formula & space group & functional & result \\
\hline
U2Ru2Sn & P4/mbm, No. 127 & r2SCAN & 5s-projected electron count per Sn site in the occupied bands 1.2; centre of gravity of the occupied Sn 5s states with respect to the Fermi energy -7.75 eV; 5p-projected electron count per Sn site in the occupied bands 2.4; centre of gravity of the occupied Sn 5p states with respect to the Fermi energy -2.98 eV \\
CaCuAl3 & Pnma, No. 62 & r2SCAN & avg. Im ε_inter for λ from 800 to 2500 nm 36 \\
HfTaMo & Imma & r2SCAN & plasma frequency 4.40 eV; √⟨v_F²⟩ 3.76 ×10⁵ m/s; figure of merit ρ0λ 10.6 ×10⁻¹⁶ Ω m²; smallest principal plasma frequency 4.00 eV; largest principal plasma frequency 5.08 eV; ρ × λ (best axis) 8.64 ×10⁻¹⁶ Ω m² \\
Ba2Zn4SnGe3 & P-4m2, No. 115 & r2SCAN & interband part of Im ε(ω) at a photon energy of 3 eV 20; interband part of Im ε(ω) at a photon energy of 5 eV 6.6 \\
Mn2TeSe2 & Immm, No. 71 & r2SCAN & bare Drude plasma energy 3.27 eV; lowest principal unscreened plasma frequency 2.63 eV; lowest plasmon frequency 17.74 eV; solar absorptance αs (opaque) 51 %; daylight transmission at 10 nm thickness 38 %; width of the energy range where the principal components of Re ε differ in sign 0.00 eV \\
V3Co2Pt2 & Cmmm, No. 65 & r2SCAN & average net Bader charge per V atom 1.12 e; average net Bader charge per Co atom -0.46 e; average net Bader charge per Pt atom -1.22 e \\
Sc2HfP & Cmcm & r2SCAN & ε1 at 633 nm 5.5; imaginary part of the relative permittivity at 633 nm 20 \\
Sr2Ir2In3 & C2/m, No. 12 & r2SCAN & resistivity–mean free path product along the worst axis 48.6 ×10⁻¹⁶ Ω m² \\
CoZn6 & Fm-3m & r2SCAN & m(Co) 1.19 μ_B \\
SrMgAu4Zn2 & R-3m, No. 166 & r2SCAN & plasma frequency 5.92 eV; √⟨v_F²⟩ 9.08 ×10⁵ m/s; figure of merit ρ0λ 13.6 ×10⁻¹⁶ Ω m²; smallest principal plasma frequency 3.62 eV; largest principal plasma frequency 6.78 eV; ρ × λ (best axis) 10.6 ×10⁻¹⁶ Ω m² \\
Y8Ge3Se4S & R-3m, No. 166 & r2SCAN & 4d-projected electron count per Y site in the occupied bands 2.0; 4s-projected electron count per Ge site in the occupied bands 1.3; centre of gravity of the occupied Ge 4s states with respect to the Fermi energy -8.44 eV; 4p-projected electron count per Ge site in the occupied bands 3.3; centre of gravity of the occupied Ge 4p states with respect to the Fermi energy -1.96 eV; 4p-projected electron count per Se site in the occupied bands 4.7 \\
SrTi(AsO4)2 & P-3, No. 147 & r2SCAN & electron density-of-states effective mass 6.6 m0; Nc at 300 K 4.3e+20 per cm³; energy separation to the next conduction band 0.24 eV; hole effective mass mh* 2.8 m0; hole DOS mass mdh 4.1 m0; effective density of states for holes at T = 300 K 2.1e+20 per cm³ \\
Li2Pb3CeSe6 & C2/m, No. 12 & r2SCAN+rVV10 & energy above hull (E_hull) 33 meV per atom; cohesive energy 3.89 eV atom⁻¹; volumetric mass density 6.65 g/cm3; formation energy with SOC -1.081 eV atom⁻¹ \\
Ta6Ru5Pt & Immm & r2SCAN & Fermi-level density of states g(EF) in the presence of SOC 0.81 per eV per atom; SOC-corrected cohesive energy 7.12 eV atom⁻¹ \\
Ba2InAl4Ge3 & P-4m2, No. 115 & r2SCAN & CIE L* 80; a* 0.00; CIELAB yellow-blue coordinate b* 0.00; chroma C* 1 \\
La8SiAs3Te4 & R-3m, No. 166 & r2SCAN+rVV10 & centre of gravity of the occupied Te 5p states with respect to the Fermi energy -3.59 eV \\
LaRh2B2 & Fddd, No. 70 & r2SCAN & electric field gradient Vzz at B -0.90 ×10²¹ V/m²; asymmetry parameter of the electric field gradient at B 1; B quadrupolar coupling constant CQ (absolute value) 0.879 MHz; highest B NQR frequency 0.507 MHz \\
Ba2CuBr6 & P21/c, No. 14 & r2SCAN+rVV10 & effective hole mass along a direction tilted 2° from the normal to the a–b plane 2.1 m0; effective hole mass parallel to b 6.9 m0; hole band mass in a direction inclined at 2° to [100] 7.9 m0 \\
LaRhGa & Pnma & r2SCAN & atomic volume 20.8 Å³ per atom \\
NaHF2 & R-3m & r2SCAN & H quadrupolar coupling constant CQ (absolute value) 0.058 MHz; highest H NQR frequency 0.044 MHz; electric field gradient Vzz at F 10.3 ×10²¹ V/m²; asymmetry parameter of the electric field gradient at F 0.00 \\
Ba2Pd4AgSn3 & P-4m2, No. 115 & r2SCAN & Fermi-level density of states g(EF) in the presence of SOC 0.54 per eV per atom \\
Zr3Ni4As4 & I-42m, No. 121 & HSE06 & theoretical bandgap energy 0.86 eV \\
LaSc2Ag & P4mm, No. 99 & r2SCAN & G 26.6 GPa; modulus of elasticity 68.3 GPa; Poisson's coefficient ν 0.29; volumetric mass density 5.40 g/cm3; B 52.8 GPa; Ranganathan–Ostoja-Starzewski anisotropy index 0.93 \\
Sc2MgCo5B2 & P4/mbm, No. 127 & r2SCAN & Fermi-level density of states 0.41 per eV per atom \\
SrIr2InSn & P4/nmm & r2SCAN & In quadrupolar coupling constant CQ (absolute value) 28.9 MHz; highest In NQR frequency 4.81 MHz; electric field gradient Vzz at Sn -8.20 ×10²¹ V/m²; asymmetry parameter of the electric field gradient at Sn 0.00 \\
La4GeSb2Te & P2/m, No. 10 & r2SCAN+rVV10 & interband part of Im ε(ω) at a photon energy of 3 eV 10; interband part of Im ε(ω) at a photon energy of 5 eV 10 \\
MgOsO4 & Cmmm, No. 65 & r2SCAN & 5d-projected electron count per Os site in the occupied bands 5.1; centroid of the occupied Os 5d PDOS (E_VBM = 0) -4.93 eV; 2p-projected electron count per O site in the occupied bands 4.9; centroid of the occupied O 2p PDOS (E_VBM = 0) -4.22 eV \\
Y(SO4)(OH) & P21/c & r2SCAN with spin–orbit coupling & spin splitting ΔEVB 0.00 meV; linear-in-k valence-band spin-splitting parameter 0.00 eV Å; spin-splitting energy ΔE (CB) 0.00 meV; spin-splitting strength α in the conduction band 0.00 eV Å \\
HfPdPtCu & I-4m2, No. 119 & r2SCAN & average net Bader charge per Hf atom 1.85 e; average net Bader charge per Pd atom -0.61 e; average net Bader charge per Pt atom -1.17 e; average net Bader charge per Cu atom -0.07 e \\
Sr18Ni13O42 & P1, No. 1 & r2SCAN+U shifted to the HSE06 gap & index of refraction at 52° to the b-axis for a wavelength of 589 nm 2.36; 589 nm refractive index along an indicatrix axis inclined at 22° to a 2.36; n(589 nm, E ⊥ ab) 2.61 \\
Tl4HoEr3S8 & R-3m, No. 166 & r2SCAN+rVV10 shifted to the HSE06 gap & n(0) 2.59; ε∞ 6.69; refractive index at a wavelength of 589 nm 2.76; long-wavelength Δn 0.090; birefringence at 589 nm 0.111; optical absorption edge at 1 μm⁻¹ (direct transitions only) 3.33 eV \\
Ga3Sn & Fm-3m & r2SCAN & 5p-projected electron count per Sn site in the occupied bands 2.2; centre of gravity of the occupied Sn 5p states with respect to the Fermi energy -3.79 eV \\